Computed values

[RPBE//r2SCAN+rVV10] SnF4 (001), reaction Sn(PEt3)* + PEt3(g) → Sn(PEt3)2* at a top Sn atom (originally bonded to 6 F), 1.65 nm² cell (remark: not checked against measurements; a state may be metastable): reaction energy for uptake of the ligand = 0.97 eV
[ωB97M-V//r2SCAN+rVV10] amorphous-phase ZrF4, reaction Zr* + F* + Ga(NMe2)3(g) → Zr(NMe2)* + GaF(NMe2)2(g) at a top Zr atom (originally bonded to 6 F), 1.39 nm² cell (remark: not checked against measurements; one site of one small amorphous model): reaction energy for uptake of the ligand = 0.05 eV
[r2SCAN+rVV10] amorphous SiO2 at a free-OH density of 1.4 nm⁻², reaction Si(acac)3* + Hacac(g) → Si(acac)4* + H* (on O) at a top Si atom (originally bonded to 4 O), 1.45 nm² cell (remark: not checked against measurements; a state may be metastable; another Si also takes a fifth neighbour, which the equation doesn't show; crowded by its periodic images; one patch of a glass that a learned potential made; the site is in a strained three-membered ring; the surface is metastable, as it has a lower form): reaction energy for uptake of the ligand = -0.75 eV
[r2SCAN+rVV10] NiF2 (110), reaction Ni(NMe2)* + F* + Ga(NMe2)3(g) → Ni(NMe2)2* + GaF(NMe2)2(g) at a top Ni atom (originally bonded to 5 F), 1.20 nm² cell (remark: not checked against measurements): reaction energy for uptake of the ligand = 0.73 eV
[ωB97M-V//r2SCAN+rVV10] amorphous-phase GaF3, reaction Ga(NH3)* + NH3(g) → Ga(NH3)2* at a top Ga atom (originally bonded to 5 F), 1.39 nm² cell (remark: not checked against measurements; one site of one small amorphous model): reaction energy for uptake of the ligand = -1.82 eV
[HSE06-D3(BJ)//r2SCAN+rVV10] α-AlF3(01-12), six-coordinated site, reaction Al* + F* + CH3SH(g) → Al(SCH3)* + HF(g) at a top Al atom (originally bonded to 6 F), 1.92 nm² cell (remark: not checked against measurements): reaction energy for uptake of the ligand = 0.67 eV
[RPBE//r2SCAN+rVV10] unmodified α-Fe2O3(01-12) surface, reaction Fe(hfac)* + Hhfac(g) → Fe(hfac)2* + H* (on O) at a top Fe atom (originally bonded to 5 O), 1.35 nm² cell (remark: not checked against measurements; a state may be metastable; crowded by its periodic images): reaction energy for uptake of the ligand = 0.73 eV
[rev-vdW-DF2//r2SCAN+rVV10] ScF3(100) slab at its fivefold-coordinated site, reaction Sc* + F* + iPrOH(g) → Sc(OiPr)* + HF(g) at a top Sc atom (originally bonded to 5 F), 1.62 nm² cell (remark: not checked against measurements; includes a rearrangement of the surface): reaction energy for uptake of the ligand = 0.29 eV
[RPBE//r2SCAN+rVV10] CoCl2(10-14) with one added CoCl2 unit, reaction Co(HCOO)* + Cl* + HCOOH(g) → Co(HCOO)2* + HCl(g) at the added Co atom (originally bonded to 4 Cl), 1.49 nm² cell (remark: not checked against measurements; its electronic state is in doubt): reaction energy for uptake of the ligand = 0.35 eV
[r2SCAN+rVV10] α-PdCl2 (110), reaction Pd* + Cl* + CF3COOH(g) → Pd(CF3COO)* + HCl(g) at a top Pd atom (originally bonded to 4 Cl), 1.55 nm² cell (remark: not checked against measurements): reaction energy for uptake of the ligand = 0.65 eV
[ωB97M-V//r2SCAN+rVV10] HfF4(100), reaction Hf(NH2)2* + F* + NH3(g) → Hf(NH2)3* + HF(g) at a top Hf atom (originally bonded to 6 F), 1.52 nm² cell (remark: not checked against measurements): reaction energy for uptake of the ligand = 0.85 eV
[r2SCAN+rVV10] clean hexagonal La2O3(0001) surface, reaction La(acnac)2* + Hacnac(g) → La(acnac)3* + H* (on O) (acnac = 4-iminopent-2-en-2-olate) at a top La atom (originally bonded to 6 O), 1.20 nm² cell (remark: not checked against measurements; a state may be metastable; crowded by its periodic images): reaction energy for uptake of the ligand = -1.41 eV